First-principles data

Formula & Space group & Functional & Remark & Formation energy per atom [eV atom⁻¹] \\
\hline
Ba$_3$ZrHf$_2$O$_9$ & P4/mmm & DFT (PBE) & doubtful: it includes the strain energy of another functional's geometry & -3.38 \\
La$_3$NdCr$_4$O$_{12}$ & Pm & PBE+U & - & -3.18 \\
Cr$_3$Ag$_4$CuO$_8$ & P2 & PBE+U & - & -1.31 \\
InGaO3 & R32 & r2SCAN meta-GGA & - & -1.91 \\
ZrSiSe$_4$ & Cmmm & PW91 & - & -0.64 \\
CdZn$_5$STe$_5$ & P3m1 & rev-vdW-DF2 & doubtful: it includes the strain energy of another functional's geometry & -0.43 \\
Sr2NbTiO6 & P4/mmm & DFT (PBE) & - & -3.14 \\
ordered Ba$_{0.5}$Sr$_{0.5}$F$_2$ & R$\bar{3}$m & DFT (PBEsol) & - & -3.93 \\